First-principles data

Formula  Symmetry  Case  Method  Remark  Result
monoclinic Pb2Ge3O8  C2/m  -  r2SCAN  doubtful  hole mass (harmonic mean over directions) 0.849 m_e
SiO2  P21  +1.5% shear strain between [100] and [010]  PBEsol  -  hole mass (harmonic mean over directions) 2.361 m_e; energy relative to the unstrained cell 0.244 meV/atom; shear stress 0.345 GPa